DFT results

Q: What does r2SCAN give for the Ca3YZr2N6 (010) surface (C2/m, #12) (thickness t = 10.0 Å)?
A: The average nearest-neighbor distance is 2.205 Å, the slab thickness between the outermost nuclei is 8.601 Å and the shortest interatomic distance d_min is 2.061 Å.

Task: estimate the HSE06 result for the SrCaSn (110) surface (F-43m, #216) (thickness t = 8.2 Å).
Answer: average nearest-neighbor distance 3.283 Å, slab thickness between the outermost nuclei 5.666 Å and shortest interatomic distance d_min 3.212 Å

Task: estimate the r2SCAN result for the (100) surface of Hf4Se (I-42d) (12.4 Å film).
Answer: average nearest-neighbor distance 2.717 Å, slab thickness between the outermost nuclei 11.09 Å and shortest interatomic distance d_min 2.656 Å

Task: estimate the r2SCAN result for the (11-20) surface of TiMo2RuN4 (P-3m1) (4.3 Å film).
Answer: average nearest-neighbor distance 1.972 Å, slab thickness between the outermost nuclei 2.837 Å and shortest interatomic distance d_min 1.924 Å

Q: What does PBEsol give for the (100) surface of CoAg3Cu2 (C2/m) (8.2 Å film)?
A: The average nearest-neighbor distance is 2.538 Å, the slab thickness between the outermost nuclei is 6.822 Å and the shortest interatomic distance d_min is 2.435 Å.

Task: estimate the PBEsol result for the RbHoS2 (11-20) surface (R-3m, #166) (thickness t = 4.0 Å) (remark: not the ground state).
Answer: average nearest-neighbor distance 2.747 Å, slab thickness between the outermost nuclei 2.543 Å and shortest interatomic distance d_min 2.560 Å

Task: estimate the PBEsol result for a (010)-oriented film of Ti3Ir2NiIn2Al (approximately 13 Å thick, indexed in the ordered unit cell, with Ga on the outermost In sites).
Answer: average nearest-neighbor distance 2.508 Å, out-of-plane distance between the outermost atoms 10.64 Å and distance from a substituted site to the nearest host atom in the film 2.532 Å

Q: What does r2SCAN give for the VCoSi (11-20) surface (R-3m, #166) (thickness t = 3.7 Å) (remark: doubtful: the cells may be in different spin or electronic states, so their differences needn't come from the stated change)?
A: The average nearest-neighbor distance is 2.175 Å, the slab thickness between the outermost nuclei is 2.242 Å and the shortest interatomic distance d_min is 2.152 Å.